With DFT (r2SCAN), we obtain for Cs2SnBr3I3 (space group R3m) a length of lattice vector a of 8.168 angstrom, a cell parameter along the c axis of 19.65 angstrom, a density ρ of 4.409 g/cc, a mean distance to the closest neighbouring atom of 3.022 angstrom, a min. Br–1NN distance of 2.640 angstrom and a distance from Br to its farthest first-shell neighbor of 2.640 angstrom.